Task: estimate the HSE06 result for the lead titanium bismuth selenide Pb2TiBiSe6 in R-3, #148 (biaxially strained by -1% in the (0001) plane).
Answer: calculated VBM–CBM gap 0.0 eV

Q: What does N12 give for Cr4Ga in I4/m (on the lattice of Fe4Ga)?
A: The calculated VBM–CBM gap is 0.0 eV.